When Mn2PAs in Pmc21 is calculated with GGA-PBEsol, the electronic DOS in a window of about ±0.2 eV centered on the Fermi energy is 0.518 states/eV per atom, the spin polarization near the Fermi level is -53.73 % and the largest local magnetic moment (spin contribution) is 1.573 μB.
We ran PBE0@PBE on Ga2SeS in Pmn21 and found that its calculated VBM–CBM gap is 2.96 eV.